We ran LDA on Cs₂MgSbI (Cc) and found that its volume is 43.5 Å³/atom.
When PtPdSi₂ (P2₁/m) (with -3% equibiaxial strain parallel to (010) in the ordered crystal's frame) is calculated with r2SCAN+D3(BJ)-ATM, the density of states within about 0.4 eV of the Fermi energy is 0.210 states/eV per atom.
We ran LDA on B2 FeCo (Pm3̄m) and found that its density of states within about 0.2 eV of the Fermi energy is 0.621 states/eV per atom, its average band velocity magnitude at E_F is 4.275 10⁵ m/s, its spin polarization near E_F is -51.07 % and its maximum atom-resolved spin moment is 2.882 μ_B. Measurements on FeCo (Pm-3m) find an ordered moment of 2.9 μB (for Fe).
When the (100) surface of Ti3TaNi2Al6 (P2/m) (13.5 Å film) is calculated with SevenNet-0 (machine-learned potential), the surface energy γ is 1.42 J/m^2.
When AlCu (101̄0) (R3̄m) (4.0 Å thick film) is calculated with GGA-PBE (remark: doubtful: it includes the strain energy of another functional's geometry), the surface energy γ is 1.11 J/m^2.
When a Hg substitutional on Ga (site 3 of 4) in Ga₄Te₂SeS (P3m1) (x_Hg = 6.25%) is calculated with optB88-vdW, the calculated largest eigenvalue gap in the neighborhood of the Fermi level is 0.269 eV and the calculated HOMO-LUMO gap is 0.000 eV.
When HfNiSi₂ (100) (Pmn2₁) (3.9 Å thick film) is calculated with PET-OMat-S (machine-learned potential), the surface energy γ is 1.39 J/m^2.
When a Ti substitutional on Sc in ScGeBiTe₄ (R3m) (1 out of 4) is calculated with r2SCAN+rVV10, the net spin magnetic moment per cell is 0.998 μ_B and the maximum atom-resolved spin moment is 0.900 μ_B.